Compound  Symmetry  Method  Result
tetragonal ScRu4Sn3  I4/mmm  DFT (r2SCAN)  occupation n_3d per Sc atom 1.8; barycentre of the filled part of the Sc 3d band referenced to the Fermi energy -2.40 eV; occupation n_4d per Ru atom 7.6; barycentre of the filled part of the Ru 4d band referenced to the Fermi energy -2.22 eV; occupation n_5s per Sn atom 1.2; barycentre of the filled part of the Sn 5s band referenced to the Fermi energy -8.67 eV
monoclinic V7Te12  C2/m  r2SCAN+rVV10  occupation n_3d per V atom 3.9; barycentre of the filled part of the V 3d band referenced to the Fermi energy -1.62 eV; occupation n_5s per Te atom 1.8; barycentre of the filled part of the Te 5s band referenced to the Fermi energy -11.28 eV; occupation n_5p per Te atom 4.3; barycentre of the filled part of the Te 5p band referenced to the Fermi energy -2.94 eV
tetragonal Cs2IrI2Br4  I4/mmm  r2SCAN+rVV10  occupation n_4p per Br atom 5.4; barycentre of the filled part of the Br 4p band referenced to the Fermi energy -2.10 eV
triclinic C17H13FN2OS  P-1  r2SCAN+rVV10  occupation n_2p per N atom 3.4; N 2p-band center vs. VBM (occupied states) -6.44 eV; occupation n_3p per S atom 4.4; S 3p-band center vs. VBM (occupied states) -1.78 eV; occupation n_2p per F atom 5.3; F 2p-band center vs. VBM (occupied states) -6.18 eV
rhombohedral Pd4Ga3Al  R3  DFT (r2SCAN)  occupation n_4d per Pd atom 9.3; barycentre of the filled part of the Pd 4d band referenced to the Fermi energy -3.58 eV; occupation n_4s per Ga atom 1.1; barycentre of the filled part of the Ga 4s band referenced to the Fermi energy -6.87 eV; occupation n_4p per Ga atom 2.1; barycentre of the filled part of the Ga 4p band referenced to the Fermi energy -3.89 eV
tetragonal Nb6MoPt  I4/mmm  DFT (r2SCAN)  occupation n_4d per Nb atom 4.2; barycentre of the filled part of the Nb 4d band referenced to the Fermi energy -2.10 eV; occupation n_4d per Mo atom 5.3; barycentre of the filled part of the Mo 4d band referenced to the Fermi energy -2.10 eV; occupation n_5d per Pt atom 8.7; barycentre of the filled part of the Pt 5d band referenced to the Fermi energy -4.50 eV
Fe2AlB2 MAB phase  -  DFT (r2SCAN)  occupation n_3d per Fe atom 6.9; barycentre of the filled part of the Fe 3d band referenced to the Fermi energy -2.64 eV; occupation n_3p per Al atom 2.2; barycentre of the filled part of the Al 3p band referenced to the Fermi energy -4.82 eV; occupation n_2p per B atom 2.7; barycentre of the filled part of the B 2p band referenced to the Fermi energy -5.97 eV
orthorhombic Ca3ZnSi2  Pnma  DFT (r2SCAN)  occupation n_3d per Zn atom 10; barycentre of the filled part of the Zn 3d band referenced to the Fermi energy -7.69 eV; occupation n_3p per Si atom 4.3; barycentre of the filled part of the Si 3p band referenced to the Fermi energy -1.74 eV
orthorhombic Pd6Cu5Te  Immm  DFT (r2SCAN)  occupation n_5p per Te atom 4.0; barycentre of the filled part of the Te 5p band referenced to the Fermi energy -5.61 eV
hexagonal LuPtAs  P6_3/mmc  DFT (r2SCAN)  occupation n_5d per Lu atom 2.1; barycentre of the filled part of the Lu 5d band referenced to the Fermi energy -3.51 eV; occupation n_4f per Lu atom 14; barycentre of the filled part of the Lu 4f band referenced to the Fermi energy -5.39 eV; occupation n_5d per Pt atom 8.9; barycentre of the filled part of the Pt 5d band referenced to the Fermi energy -3.84 eV
tetragonal Ca3LaMg4  P4/mmm  DFT (r2SCAN)  occupation n_5d per La atom 2.9; barycentre of the filled part of the La 5d band referenced to the Fermi energy -1.07 eV; occupation n_4f per La atom 0.1; barycentre of the filled part of the La 4f band referenced to the Fermi energy -0.57 eV
monoclinic K2TeSe4  C2/m  r2SCAN+rVV10  occupation n_3p per K atom 6.0; K 3p-band center vs. VBM (occupied states) -13.78 eV; occupation n_5s per Te atom 1.9; Te 5s-band center vs. VBM (occupied states) -10.79 eV; occupation n_5p per Te atom 3.8; Te 5p-band center vs. VBM (occupied states) -2.89 eV
monoclinic Rb2SnH4  P2_1/m  DFT (r2SCAN)  occupation n_1s per H atom 1.3; H 1s-band center vs. VBM (occupied states) -2.55 eV
trigonal W2MoSe4S2  P3m1  r2SCAN+rVV10  occupation n_3p per S atom 4.3; S 3p-band center vs. VBM (occupied states) -4.31 eV
tetragonal LaNiPdSi2  I-4m2  DFT (r2SCAN)  occupation n_4d per Pd atom 9.2; barycentre of the filled part of the Pd 4d band referenced to the Fermi energy -3.97 eV; occupation n_3p per Si atom 3.0; barycentre of the filled part of the Si 3p band referenced to the Fermi energy -3.24 eV
orthorhombic Ba2NbOS3  Immm  DFT (r2SCAN)  occupation n_3p per S atom 5.0; barycentre of the filled part of the S 3p band referenced to the Fermi energy -3.03 eV
rhombohedral Sr15Pd5O24  R32  DFT (r2SCAN)  occupation n_4d per Pd atom 8.1; Pd 4d-band center vs. VBM (occupied states) -3.56 eV; occupation n_2p per O atom 5.2; O 2p-band center vs. VBM (occupied states) -2.22 eV
trigonal YGaSn  P3m1  DFT (r2SCAN)  occupation n_5s per Sn atom 1.2; barycentre of the filled part of the Sn 5s band referenced to the Fermi energy -8.37 eV; occupation n_5p per Sn atom 2.8; barycentre of the filled part of the Sn 5p band referenced to the Fermi energy -3.43 eV
Cu3Au6Ga2  P-1  DFT (r2SCAN)  occupation n_4p per Ga atom 2.5; barycentre of the filled part of the Ga 4p band referenced to the Fermi energy -4.34 eV
orthorhombic MnNiP2  Pmc2_1  DFT (r2SCAN)  occupation n_3d per Mn atom 5.9; barycentre of the filled part of the Mn 3d band referenced to the Fermi energy -2.77 eV; occupation n_3d per Ni atom 8.8; barycentre of the filled part of the Ni 3d band referenced to the Fermi energy -3.11 eV; occupation n_3p per P atom 3.6; barycentre of the filled part of the P 3p band referenced to the Fermi energy -5.14 eV
monoclinic Ba8NiAu2  C2/m  r2SCAN+rVV10  occupation n_5p per Ba atom 6.0; barycentre of the filled part of the Ba 5p band referenced to the Fermi energy -14.47 eV; occupation n_3d per Ni atom 9.2; barycentre of the filled part of the Ni 3d band referenced to the Fermi energy -1.49 eV; occupation n_5d per Au atom 9.8; barycentre of the filled part of the Au 5d band referenced to the Fermi energy -4.89 eV
monoclinic C15H11AsOS2  Cc  r2SCAN+rVV10  occupation n_2p per C atom 2.8; C 2p-band center vs. VBM (occupied states) -5.01 eV; occupation n_1s per H atom 0.7; H 1s-band center vs. VBM (occupied states) -6.23 eV; occupation n_4s per As atom 1.5; As 4s-band center vs. VBM (occupied states) -9.49 eV
hexagonal La5Pb3I  P6_3/mcm  DFT (r2SCAN)  occupation n_6p per Pb atom 3.0; barycentre of the filled part of the Pb 6p band referenced to the Fermi energy -1.43 eV; occupation n_5p per I atom 4.9; barycentre of the filled part of the I 5p band referenced to the Fermi energy -5.32 eV
monoclinic C10H17NO6  P2_1  r2SCAN+rVV10  occupation n_2p per C atom 2.6; C 2p-band center vs. VBM (occupied states) -5.01 eV; occupation n_1s per H atom 0.6; H 1s-band center vs. VBM (occupied states) -4.95 eV; occupation n_2p per O atom 4.6; O 2p-band center vs. VBM (occupied states) -3.42 eV